First-principles data

## SiH₂Cl adsorption on the Ru/Si-terminated CsCl-type RuSi(110) surface bearing 7.2 Cl per nm², surface cell area 0.97 nm²
rev-vdW-DF2 results
shortest Si–Ru bond length between adsorbate and surface: 2.42 angstrom
shortest bond between an Si atom of the adsorbate and an Si atom of the surface: 2.65 angstrom
shortest H–Ru bond length between adsorbate and surface: 1.68 angstrom
longest intra-adsorbate Si-H bond length: 1.75 angstrom
d(Si–Cl) in the adsorbate: 2.07 angstrom